Computed values

| compound | system | functional | Rh-O distance [Å] | Rh-Br distance (center to ligand) [Å] | Br-Rh-Br angle [degrees] | Br-Rh-O angle [degrees] |
|---|---|---|---|---|---|---|
| gaseous RhOBr2 | name: dibromooxorhodium | ωB97X-D3(BJ) | 1.623 | 2.314 | 113 | 124 |